Calculations on ordered PtS0.5Se1.5 in P3m1 (uniaxial [11-20] strain of -1.2%) with PBE+D3(BJ) yield an average transverse strain of 0.489 %.
Calculations on Ba4O12SbScTa2 in P4/mmm (uniaxial [110] strain of -1%) with GGA-PBEsol yield an average transverse strain of 0.226 %.
Calculations on FeTe2Zr6 in P-62m (uniaxial [1-100] strain of +3%) with GGA-PBEsol (remark: doubtful) yield an average transverse strain of -0.865 %.
Calculations on Ge2HfO8Sn in I-4 (uniaxial [001] strain of -0.8%) with GGA-PBEsol yield an average transverse strain of 0.187 %.
With GGA-PBEsol, we obtain for Ni4AlAs3 in P-6m2 (-1.5% uniaxial strain along [0001]) an average transverse strain of 0.487 %.
Calculations on CdP2Sn in R3m (uniaxial [1-100] strain of -1.6%) with GGA-PBEsol yield an average transverse strain of 0.602 %.
With GGA-PBE, we obtain for Mg2SnSiN4 in I-4 (+0.8% uniaxial strain along [001]) an average transverse strain of -0.309 %.
Calculations on Ag3Cd in P63/mmc (+2% uniaxial strain along [11-20]) with GGA-PBEsol yield an average transverse strain of -0.720 %.